zinc-blende GaAs (F-43m), vacancy of As next to interstitial H, charge -1, spin 1/2, about C1 symmetry, nucleus: As with 4 Ga at 2.44 to 2.49 Å, 2.49 Å from the atom with the most spin / DD-PBE0 on HSE06 geometries (remark: this charge is never the stable one; the isotropic part lacks core polarization) / A_iso(⁷⁵As): 152 MHz / b(⁷⁵As) (anisotropic hf term, A∥ = a + 2b): 23.2 MHz